Simulation summary

Ru (space group P63/mmc), Cu-S complex formed by replacing two Ru atoms with one Cu and one S, 96-site supercell, 2.99 Å apart, on lattice sites 2.65 Å apart, sharing 2 host neighbours / r2SCAN / relaxation volume difference ΔΩ_rel (pair minus sum of isolated defects) 0.0 Å3 / largest displacement among the host lattice atoms 0.06 Å / Cu Bader charge 0.08 e / closest Cu-Ru contact 2.64 Å / Cu off-site displacement 0.04 Å / S Bader charge -0.55 e